DFT results

isolated neutral Mn–Hg atom pair, lowest state found, referenced to the free atoms by scalar-relativistic ωB97M-V (remark: not checked against measurements) -> interaction energy at a separation of 2.2 Å 1.781 eV, interaction energy at a separation of 2.4 Å 0.824 eV, interaction energy at a separation of 2.6 Å 0.358 eV, interaction energy at a separation of 2.8 Å 0.131 eV
elementary step Ti(CH₃)₂* + H* → Ti(CH₃)* + CH₄* on N/Ti-terminated TiN(100) by harmonic transition-state theory on rev-vdW-DF2 (remark: this method missed its lab check on barriers; a lower minimum lies just before the saddle; only an estimate, as no saddle converged) -> log10 of the forward rate constant in s⁻¹ at 200 °C, per site at unit coverages 8.9, log10 of the forward rate constant in s⁻¹ at 300 °C, per site at unit coverages 10.1, log10 of the forward rate constant in s⁻¹ at 400 °C, per site at unit coverages 11.0
Mo(110), with half a layer of O in threefold hollows (2×1), F atom (bonded to Si; F-Si 1.61 Å) of intact adsorbed SiF4, coverage 0.89 per nm² by r²SCAN on r²SCAN+rVV10 geometries (remark: partly dissociated, with a bond stretched by over 18%; at best metastable, as a reacted form is lower) -> ground-state Bader charge of F -0.83 e, F Bader charge (core-hole state, incl. hole charge) -0.01 e, core-hole-induced increase in the adsorbate's Bader electron count (overestimates CT) 0.18
SiBr₄ adsorbate on a clean NiAl(110) substrate, coverage 1.08 per nm², reacted: split into SiBr3 (on Al and Ni) and Br (on Al and Ni), 1 Br-Si bond opened by rev-vdW-DF2 (remark: the same calculation in r2SCAN+rVV10 missed its lab check; other products may be lower) -> reactive adsorption energy relative to the gas-phase molecule (negative = exothermic) -1.98 eV
ScF3(100) at its fivefold site, ligand transfer F* + AlCl(CH3)2 → CH3* + AlFCl(CH3), which hands CH3 to a top Sc atom (originally bonded to 5 F), 1.62 nm² cell by ωB97M-V//r²SCAN+rVV10 (remark: not checked against measurements) -> adsorption energy before reaction (negative if bound) -2.33 eV, reaction energy before product desorption, relative to the separated reactants -1.83 eV, reaction energy from the separated reactants to the separated products, in the surface's lowest form found 0.89 eV
gas-phase reaction Al(dmap)3 + H2O → Al(OH)(dmap)2 + Hdmap, dmap: 1-dimethylamino-2-propoxo by ωB97M(2)//PBE0-D3(BJ) (remark: not checked against measurements) -> ΔH_298K for the reaction -5.3 kJ/mol
amorphous oxide of Ga and Zn in the atomic ratio 5:1, Ga atom (neighbours O at 1.83, 1.85 and 1.92 Å; nearest metal Ga at 2.79 Å; 1.84 Å from the defect) with the most spin in its sphere at an O vacancy holding one H (charge 0; as H on metal; the missing O was bonded to 2 Ga and 1 Zn; nearest metals Ga at 1.6 Å, Ga at 1.8 Å, Zn at 2.2 Å, Ga at 2.9 Å and Ga at 3.1 Å) by LAK on r²SCAN geometries (remark: not checked against measurements; a learned potential made the glass; it may ionize in a larger cell; the isotropic part lacks core polarization; this form is never the stable one in HSE06) -> a_iso for ⁶⁹Ga 3190 MHz, ⁶⁹Ga hyperfine tensor principal component with the smallest absolute value 3111 MHz, principal ⁶⁹Ga hyperfine coupling constant of intermediate magnitude 3115 MHz, principal ⁶⁹Ga HFCC (largest in magnitude) 3344 MHz
the gas-phase ion-pair formation e⁻ + SiMe2(NEtMe) → SiMe(NEtMe)⁺ + CH3⁻ + e⁻ by PBE0-D3(BJ)//ωB97X-D3(BJ) (remark: not checked against measurements) -> 0 K thermochemical threshold energy 9.51 eV
gas-phase reaction MoCl(NMe2)4 → MoCl(NMe2)3 + NMe2 by a collision-limit estimate on ωB97M(2)//PBE0-D3(BJ) (remark: not checked against measurements) -> upper bound on log10(k∞/s⁻¹) at 200 °C -1.3, upper bound on log10(k∞/s⁻¹) at 300 °C 2.3, upper bound on log10(k∞/s⁻¹) at 400 °C 4.8
an N dangling bond (backed by two Si) with added H near the interface of Si2N2O on Si(001), 0.4 Å into the amorphous Si2N2O from interface 1 by DFT-HSE06 (remark: one site in one model; a metastable level; a lower structure may be missing; its depth differs with its charge; this method missed its lab check) -> +2/+1 CTL with respect to the VBM of Si 0.12 eV
Cl_O defect in a-In-Ga-Zn-O with a cation ratio of In:Ga:Zn = 10:1:1, at an O site originally bonded to In at 2.08 Å, Zn at 2.09 Å, In at 2.11 Å, In at 2.52 Å, Fermi level at the conduction band minimum, against ½Cl2 and ½O2 by DD-PBE0 (remark: a learned potential made the glass; not checked against measurements; one site in one model; may include the glass's own relaxation) -> energy of formation for charge state +1 1.09 eV
bcc Fe (Im3̄m, No. 229), Li substitutional by RPBE (remark: this method missed its lab check) -> relaxation volume 1.4 Å^3, dE_f/dε for biaxial strain in the (110) plane, tension positive -17 meV/%, dE_f/dε (uniaxial stress ∥ [100], tensile ε > 0) -4 meV/%